Calculations on an O atom (bonded to 1 In, 1 Ga and 1 Zn; to 1 In, 1 Ga and 2 Zn without the defect; 2.62 Å from the defect) at an O vacancy holding one H (charge -1; as H on metal; the missing O was bonded to 3 In and 1 Zn; nearest metals In at 2.1 Å, Zn at 2.3 Å, In at 2.4 Å, In at 2.4 Å and In at 3.1 Å) in amorphous In-Ga-Zn oxide (In:Ga:Zn = 1:3:6) with HSE06 on r²SCAN geometries (remark: such values missed their lab check; a learned potential made the glass; it may ionize in a larger cell; metals trap two of the electrons, and in HSE06 such forms are almost never as stable as charge +1) yield a quadrupole coupling C_Q of ¹⁷O of 3.91 MHz. With LAK on r²SCAN geometries, we obtain for the nearest metal to an H on metal at an O vacancy holding two H (charge 0) in amorphous multicomponent oxide with In, Ga and Zn cations in a mole ratio of 10:1:1 (remark: such values missed their lab check, which had only other elements; a learned potential made the glass; some sites include a lasting rearrangement of the glass) a size of the quadrupole coupling C_Q of ¹¹⁵In (mean over 10 sites where that is In) of 210 MHz, a size of the quadrupole coupling C_Q of ¹¹⁵In (lowest of 10 sites where that is In) of 76 MHz, a size of the quadrupole coupling C_Q of ¹¹⁵In (highest of 10 sites where that is In) of 389 MHz, a scatter (1σ) of the size of the quadrupole coupling C_Q of ¹¹⁵In (over 10 sites where that is In) of 97 MHz, a size of the quadrupole coupling C_Q of ¹¹⁵In (mean over the 3 sites where it's bonded to 4 O and 1 H) of 278 MHz and a size of the quadrupole coupling C_Q of ¹¹⁵In (mean over the 5 sites where it's bonded to 5 O and 1 H) of 182 MHz. With transition-state theory on HSE06-D3(BJ)//r²SCAN+rVV10 with a ωB97M-V cluster correction, we obtain for the reaction O-Ge(OEt)3* + NH3 → O-Ge(NH2)(OEt)2* + EtOH (co-reactant's ligand exchange; following O-H* + Ge(OEt)4 → O-Ge(OEt)3* + EtOH; the grafted Ge is bonded to one O of the surface) on α-cristobalite SiO2(101) surface with 4.9 single silanol groups/nm² (1.63 nm² cell) (remark: r2SCAN+rVV10 missed its lab check on barriers; a higher saddle may lie on the way; the products lie above the transition state) a log10 of the rate constant of crossing the barrier in s⁻¹ (from the adsorbed state, 300 °C) of 3.5 and a log10 of the rate constant of crossing the barrier in s⁻¹ (from the adsorbed state, 400 °C) of 4.6. With LDA + Kubo-Greenwood on PBEsol geometries, we obtain for a random distribution of aluminum vacancies in AlRu (Pm-3m) (2.8 per 100 lattice sites, or 6% of the Al sites, begun with parallel moments, atoms at rest, averaged over directions) (remark: relaxed without spin) a residual resistivity of one spin channel alone (spin parallel to the starting moments) of 33 μΩ cm and a residual resistivity of one spin channel alone (spin antiparallel to the starting moments) of 33 μΩ cm. With HSE06 on r²SCAN geometries, we obtain for the 24 In atoms in a-In-Zn-O (cation ratio In:Zn = 1:2) (defect-free, quenched sample 7) (remark: such values missed their lab check, which had only other elements; a learned potential made the glass) a mean size of the quadrupole coupling C_Q of ¹¹⁵In (over all) of 201 MHz, a mean size of the quadrupole coupling C_Q of ¹¹⁵In (over the 8 bonded to 5 O) of 200 MHz and a mean size of the quadrupole coupling C_Q of ¹¹⁵In (over the 16 bonded to 6 O) of 202 MHz. With RPBE at r²SCAN's lattice, we obtain for a vacancy of S next to interstitial H in zinc-blende ZnS (F-43m) (charge -1, C2v symmetry) (remark: the cell may be too small) a mean distance from H to 2 Zn neighbours (for the defect's H, 64-site cell, one k-point) of 1.685 Å. With HSE06, we obtain for a vacancy on the aluminum sublattice next to magnesium at the aluminum position in theta-Al2O3 (charge -1, spin 3/2, on the Al site with 4 O at a mean 1.77 Å and the Al site with 6 O at a mean 1.93 Å, about Cs symmetry, nucleus: O with 2 Al at 1.90 Å, with the most spin) (remark: the ground state is unsure) a principal ¹⁷O hyperfine value (smallest in size) of 28.7 MHz, a principal ¹⁷O hyperfine value (middle in size) of 28.8 MHz, a principal ¹⁷O hyperfine value (largest in size) of -105 MHz and a core-polarization part of the isotropic ¹⁷O hyperfine coupling of 37.4 MHz. With DD-PBE0 on HSE06 geometries, we obtain for phosphorus at the silicon position next to aluminum at the silicon position in zircon (ZrSiO4) (charge +1, spin 1/2, about Cs symmetry, nucleus: O with 1 Si at 1.63 Å and 2 Zr at 2.12 to 2.31 Å, 2.79 Å from the atom with the most spin, mean of 2 alike) an isotropic ¹⁷O hyperfine coupling a of -5.50 MHz, an axial ¹⁷O hyperfine coupling b (A∥ = a + 2b) of -5.65 MHz, a quadrupole coupling eQVzz/h of ¹⁷O of 2.86 MHz and a net spin on the atom (in its Voronoi cell) of 0.030 electrons. Calculations on the gas-phase ligand exchange AlH(CH3)2 + Al(N(CH3)2)3 → Al(N(CH3)2)(CH3)2 + AlH(N(CH3)2)2 with PW6B95-D3(BJ)//ωB97X-D3(BJ) (remark: not checked against measurements) yield a reaction enthalpy at 298 K of -19.6 kJ/mol. With PW6B95-D3(BJ)//ωB97X-D3(BJ), we obtain for the post-reactive complex for CoCl2 + AlH(CH3)2 → CoHCl + Al(CH3)2Cl (ligand exchange, gas phase) (quartet) (remark: not checked against measurements) an enthalpy at 298 K relative to the separated reactants of -163.8 kJ/mol. Calculations on fluorine at an interstitial site next to lanthanum at the zirconium position in m-ZrO2 (in its lowest form at each charge) with HSE06 (remark: not checked against measurements) yield a change in formation energy at a hydrostatic volume change of -1.5% (charge -2, Fermi level at the valence band top) of 309 meV, a change in formation energy at a hydrostatic volume change of +1.5% (charge -2, Fermi level at the valence band top) of -269 meV, a change in formation energy at +2% biaxial strain in the (001) plane (charge -2, Fermi level at the valence band top) of -478 meV, a change in formation energy at -1% strain under uniaxial stress along [100] (charge -2, Fermi level at the valence band top) of 108 meV and a change in formation energy at +1% strain under uniaxial stress along [100] (charge -2, Fermi level at the valence band top) of -104 meV. Calculations on the band of the antisymmetric C-H stretch of CH2 bonded to two C (one mode per cell) at the reacting site after the step Ru(chd)(CO)3 → Ru(chd)(CO)2* + CO (chd = 1,3-cyclohexadiene) on β-Si3N4(0001) surface terminated with 6.0 NH2 and 6.0 NH per nm² (1.5 nm² cell) with r²SCAN+rVV10 (remark: the product may have lower forms) yield a mean length of the stretching bonds of 1.098 Å and a Cartesian force constant between the bond's two atoms (along the bond) of 28.3 eV/Å².